First-principles data

With HSE06, we obtain for a Cu-on-Ga substitution (Cu_Ga) in GaN (charge 0, spin 1, about Cs symmetry, nucleus: Ga with 4 N at 1.94 to 1.96 Å, 3.19 Å from the atom with the most spin, mean of 2 alike) (remark: the isotropic part lacks core polarization) a smallest-magnitude principal value of the ⁶⁹Ga hyperfine tensor of -21.1 MHz, an intermediate-magnitude principal value of the ⁶⁹Ga hyperfine tensor of -23.2 MHz and a principal value of A(⁶⁹Ga) with the greatest magnitude of -24.2 MHz.